First-principles data

Formula; Space group; lab value; Functional; HSE06 bulk modulus [GPa]; G_HSE06 [GPa]; HSE06 Young's modulus [GPa]
wurtzite CdSe; -; bulk modulus = 53.2 GPa (ultrasonics), shear modulus = 15.3 GPa, Young's modulus = 42 GPa; HSE06; 50; 16; 44
FeTiO3; P-1; FeTiO3 (ilmenite, R-3): bulk modulus = 170 GPa (refined with K' = 8); HSE06; 186; 67; 179
sillenite Bi12TiO20; -; -; HSE06; 56; 27; 69